DFT results

Ge2PbSi (Pmm2), Ga-for-Pb substitution, 1 out of 8 | GGA-PBE | cell parameter a 4.163 angstrom | lattice parameter b 4.217 angstrom | unit-cell edge length c 6.058 angstrom | average of the 4 shortest interatomic distances from the doping site 2.472 angstrom | change in cell volume per atom -2.189 %